With HISS, we obtain for an N dangling bond (backed by two Si) near the interface of Si3N4 on the polar faces of GaN (2.7 Å into amorphous Si3N4 from interface 1 (Ga face, (0001), of GaN)) (remark: one site in one model; shallow levels aren't counted; the carrier is trapped on other atoms nearby) a stable charge state at the VBM of GaN of 1 e and a stable charge state at the CBM of GaN of -1 e.